Task: estimate the r2SCAN meta-GGA result for Te substituting for Se in Cd3HgS3Se (Amm2) (1 in 4).
Answer: lattice constant a 4.233 Å, lattice constant b 8.461 Å, lattice constant c 11.94 Å, mean distance from the doped site to its 4 nearest neighbours 2.771 Å and change in volume per atom 1.339 %

Task: estimate the r2SCAN meta-GGA result for SrIn2P2 (R-3m).
Answer: lattice constant a 4.129 Å, lattice constant c 26.86 Å, density 4.762 g/cm³, mean distance to the nearest neighbour 2.728 Å and shortest distance between two atoms 2.639 Å

Q: What does r2SCAN meta-GGA give for Na incorporated on the Al sublattice in NiAs-type AlAs (dopant: Na, 4.17%)?
A: The lattice constant a is 3.770 Å, the lattice constant c is 5.936 Å, the mean distance from the doped site to its 6 nearest neighbours is 2.781 Å and the change in volume per atom is 1.013 %.

Task: estimate the r2SCAN meta-GGA result for Mg incorporated on the In sublattice in intermetallic Cu2In (Fd-3m) (1 of 8 replaced).
Answer: lattice constant a 7.040 Å, mean distance from the doped site to its 16 nearest neighbours 2.928 Å and change in volume per atom -0.703 %

Q: What does r2SCAN meta-GGA give for intermetallic Au2Cu3Al2 (C2/m)?
A: The lattice constant a is 8.902 Å, the lattice constant b is 3.513 Å, the lattice constant c is 6.339 Å, the density is 10.75 g/cm³, the mean distance to the nearest neighbour is 2.580 Å and the β of the conventional cell is 95.71 °.

Q: What does r2SCAN meta-GGA give for Ta substituting for Sn in delta-AuSn (P63/mmc) (1 in 16)?
A: The lattice constant a is 4.335 Å, the lattice constant c is 5.608 Å, the mean distance from the doped site to its 6 nearest neighbours is 2.743 Å and the change in volume per atom is -0.821 %.

Q: What does r2SCAN meta-GGA give for Hf incorporated on the In sublattice in roquesite (CuInS2) (1 of 8 replaced)?
A: The lattice constant a is 5.521 Å, the lattice constant c is 11.20 Å, the mean distance from the doped site to its 4 nearest neighbours is 2.426 Å and the change in volume per atom is 0.566 %.

Task: estimate the r2SCAN meta-GGA result for intermetallic Sc5SnBi4 (I4/m).
Answer: lattice constant a 9.470 Å, lattice constant c 5.988 Å, density 7.295 g/cm³, mean distance to the nearest neighbour 2.969 Å and shortest distance between two atoms 2.944 Å

Task: estimate the DFT (PBEsol) result for Si incorporated on the C sublattice (next to 1 H) in ZnC4H2O4 (C2/c) (1 of 16 replaced).
Answer: lattice constant a 6.969 Å, lattice constant b 6.555 Å, lattice constant c 13.68 Å, mean distance from the doped site to its nearest neighbour 1.482 Å and change in volume per atom -0.797 %

Task: estimate the HSE06 hybrid DFT result for Ru incorporated on the Ti sublattice in beta-Al2TiO5 (dopant: Ru, 25%).
Answer: lattice constant a 3.611 Å, lattice constant b 9.359 Å, lattice constant c 9.630 Å, mean distance from the doped site to its 6 nearest neighbours 1.979 Å and change in volume per atom 0.689 %

Q: What does r2SCAN meta-GGA give for Ga2AlPSb2 (Cm)?
A: The lattice constant a is 7.226 Å, the lattice constant b is 12.55 Å and the lattice constant c is 4.175 Å.

Task: estimate the r²SCAN+rVV10 result for Sn4PtS3Se7 (Cm).
Answer: lattice constant a 13.82 Å, lattice constant b 3.756 Å, lattice constant c 14.22 Å, density 5.946 g/cm³, mean distance to the nearest neighbour 2.579 Å and β of the conventional cell 93.43 °

Task: estimate the r2SCAN meta-GGA result for N substituting for O (site 3 of 4) in Ti6O7 (C2/m) (1 in 14).
Answer: lattice constant a 9.902 Å, lattice constant b 5.894 Å, lattice constant c 4.988 Å, mean distance from the doped site to its 4 nearest neighbours 1.987 Å and change in volume per atom 0.497 %

Q: What does HSE06 hybrid DFT give for S incorporated on the Se sublattice (site 2 of 3) in Pb4SnSe5 (lead tin selenide) (R-3m) (dopant: S, 5%)?
A: The lattice constant a is 4.335 Å, the lattice constant c is 53.12 Å, the mean distance from the doped site to its 6 nearest neighbours is 3.022 Å and the change in volume per atom is -0.492 %.

Q: What does r2SCAN meta-GGA give for CaIn2PbBr6 (calcium indium lead bromide) (R3)?
A: The lattice constant a is 8.030 Å, the lattice constant c is 19.85 Å, the density is 4.298 g/cm³, the mean distance to the nearest neighbour is 2.991 Å and the mean distance from In to its 6 nearest neighbours is 3.343 Å.

Q: What does r2SCAN meta-GGA give for V2PdAgS4 (P-3m1)?
A: The lattice constant a is 3.169 Å and the lattice constant c is 15.18 Å.

Task: estimate the r2SCAN meta-GGA result for Cu incorporated on the Mg sublattice in intermetallic Mg2AuZn3 (R-3m) (1 of 8 replaced).
Answer: lattice constant a 5.106 Å, lattice constant c 13.00 Å, mean distance from the doped site to its 16 nearest neighbours 3.054 Å and change in volume per atom -1.460 %

Task: estimate the r2SCAN meta-GGA result for substitutional Ta in fcc Ti (1 of 27 replaced).
Answer: lattice constant a 4.116 Å, mean distance from the doped site to its 12 nearest neighbours 2.916 Å and change in volume per atom 0.192 %

Q: What does r2SCAN meta-GGA give for Ta incorporated on the vanadium sublattice in intermetallic V2Pd9Al (P4/mmm) (1 of 8 replaced)?
A: The lattice constant a is 3.866 Å, the lattice constant c is 11.70 Å, the mean distance from the doped site to its 12 nearest neighbours is 2.740 Å and the change in volume per atom is 0.524 %.

Task: estimate the HSE06 hybrid DFT result for ZnIn2VO6 (P1).
Answer: lattice constant a 5.200 Å, lattice constant b 5.311 Å and lattice constant c 5.588 Å

Task: estimate the r2SCAN meta-GGA result for Ba incorporated on the K sublattice in perovskite KVF3 (Pm-3m) (1 of 8 replaced) (remark: not the ground state).
Answer: lattice constant a 4.162 Å, mean distance from the doped site to its 12 nearest neighbours 2.846 Å and change in volume per atom 2.545 %

Q: What does r²SCAN+D3(BJ) give for Cl incorporated on the Te sublattice (site 3 of 3) in Mo4S2Se3Te3 (P1) (1 of 6 replaced)?
A: The lattice constant a is 3.335 Å, the lattice constant b is 5.775 Å, the lattice constant c is 13.77 Å, the mean distance from the doped site to its 3 nearest neighbours is 2.533 Å and the change in volume per atom is -1.368 %.

Task: estimate the r2SCAN meta-GGA result for Ge incorporated on the Sb sublattice (site 4 of 4) in ordered In0.875Ga0.125Sb (P-4m2) (dopant: Ge, 12.5%).
Answer: lattice constant a 4.549 Å, lattice constant c 25.90 Å, mean distance from the doped site to its 4 nearest neighbours 2.632 Å and change in volume per atom -2.740 %

Q: What does r2SCAN meta-GGA give for intermetallic LiZrRhPb (F-43m)?
A: The lattice constant a is 6.524 Å.

Q: What does r2SCAN meta-GGA give for Zr incorporated on the W sublattice in hexagonal WC (1 of 18 replaced)?
A: The lattice constant a is 2.929 Å, the lattice constant c is 2.843 Å, the mean distance from the doped site to its 6 nearest neighbours is 2.286 Å and the change in volume per atom is 1.377 %.

Q: What does r2SCAN meta-GGA give for In4Ga2AlP7 (R3m)?
A: The lattice constant a is 4.039 Å and the lattice constant c is 69.52 Å.

Q: What does r2SCAN meta-GGA give for C incorporated on the P sublattice (site 4 of 5) in In5GaP5As (P3m1) (1 of 20 replaced)?
A: The lattice constant a is 4.114 Å, the lattice constant c is 20.29 Å, the mean distance from the doped site to its 4 nearest neighbours is 2.224 Å and the change in volume per atom is -1.939 %.

Task: estimate the r2SCAN meta-GGA result for O incorporated on the N sublattice (next to 3 Mo and 3 Ti) in TiMo2RuN4 (titanium molybdenum ruthenium nitride) (P-3m1) (1 of 16 replaced).
Answer: lattice constant a 2.867 Å, lattice constant c 11.14 Å, mean distance from the doped site to its 6 nearest neighbours 2.210 Å and change in volume per atom 0.561 %

Task: estimate the r2SCAN meta-GGA result for Pt incorporated on the Co sublattice in intermetallic Ru3CoRh2Al6 (Cmmm) (1 of 4 replaced).
Answer: lattice constant a 4.197 Å, lattice constant b 12.59 Å, lattice constant c 5.930 Å, mean distance from the doped site to its 8 nearest neighbours 2.629 Å and change in volume per atom 0.782 %

Q: What does r2SCAN meta-GGA give for S incorporated on the Se sublattice (6-fold site) in Sc6ZrSe8 (scandium zirconium selenide) (I4/mmm) (1 of 16 replaced)?
A: The lattice constant a is 7.651 Å, the lattice constant c is 10.85 Å, the mean distance from the doped site to its 6 nearest neighbours is 2.549 Å and the change in volume per atom is -0.745 %.

Task: estimate the r2SCAN meta-GGA result for P substituting for As in chalcopyrite CdGeAs2 (I-42d) (1 in 16).
Answer: lattice constant a 5.973 Å, lattice constant c 11.24 Å, mean distance from the doped site to its 4 nearest neighbours 2.470 Å and change in volume per atom -0.727 %

Q: What does DFT (PBEsol) give for O incorporated on the S sublattice (6-fold site) in Nb6SnS8 (niobium tin sulfide) (P-3) (1 of 16 replaced)?
A: The lattice constant a is 9.414 Å, the lattice constant c is 3.318 Å, the mean distance from the doped site to its 6 nearest neighbours is 2.429 Å and the change in volume per atom is -2.296 %.